Computed values

B2 Ge1 Os5 Ta2 (P4/mbm), (110) facet; GGA-PBEsol; surface energy σ 2.85 J/m²
Pt2 Sb1 Te3 (P-3m1); DFT-LDA; mass density 10.53 g cm⁻³; energy relative to the most stable decomposition products 35 meV/atom; Fermi-level density of states 0.34 per eV per atom
Ba4 O19 Sb6 (I23); r²SCAN (remark: with most of the surface rearranged); mean specific surface energy of the Wulff polyhedron 1.25 J/m²; flatness of the equilibrium crystal habit 1; elongation of the equilibrium crystal habit 1; Wulff shape sphericity Ψ 0.97; formation energy E_f of 5 nm NPs -2.003 eV/atom
normal spinel magnesium indium oxide, O vacancy; the study of a defect (r2SCAN, against HSE06's band edges); O vacancy formation energy under O-poor conditions with the Fermi level at mid-gap 0.38 eV
Be4 Se3 Te1 (R3m); r2SCAN+rVV10; mass density 4.53 g cm⁻³; energy relative to the most stable decomposition products 36 meV/atom; E_coh 4.06 eV/atom
In2 Rb2 Se1 Te3 (Fmm2), (101) facet; r2SCAN+rVV10; surface energy σ 0.30 J/m²
Sm3Hf(HO2)(SeO4)4(OH)4·3H2O (P1), (001) facet; r2SCAN+rVV10; surface energy σ 0.24 J/m²
Ba7 O24 Ti8 (Pm-3m), (210) facet; r2SCAN+rVV10; surface energy σ 1.27 J/m²
Sc3Ti4WN8 (C2/m); r²SCAN; net magnetic moment μ 0.00 μB/atom
Au (gold) (R-3m); r2SCAN+rVV10; mass density 17.93 g cm⁻³; energy relative to the most stable decomposition products 75 meV/atom; E_coh 3.74 eV/atom; Fermi-level density of states 0.27 per eV per atom; vs experiment: Au (Fm-3m): density 19.32 g/cm³ (cast), cohesive energy 3.78 eV per atom (0 K)
Co1 Ga1 Pt2 (I4/mmm); OFR2; largest site-resolved magnetic moment 1.86 μ_B; magnetic polarization J 0.44 T; magnitude of the spin polarization at the Fermi level 7 %; magnetic energy difference ΔE = E_other − E_FM (lowest-energy other order) 86 meV per magnetic atom
As1 Ba8 Bi3 Se2 (C2); r²SCAN; high-frequency dielectric constant ε_∞ (r2SCAN) 8.31
Sr4HfTi3O12 (P4/mnc); HSE; average volume per atom 12.3 Å³/atom
Al2 Hg1 Li2 S5 (C2); r²SCAN; shear modulus G 22 GPa; Young's modulus of elasticity 57 GPa
La1 Rh1 Se3 (Pnma); the study of doping limits (r2SCAN+rVV10, against HSE06's band edges); p-type doping limit above the VBM -1.13 eV; n-type Fermi-level limit below E_C 0.02 eV
Bi4 Mg1 O8 (P-1); r²SCAN; mass density 8.29 g cm⁻³; energy relative to the most stable decomposition products 89 meV/atom; E_coh 3.96 eV/atom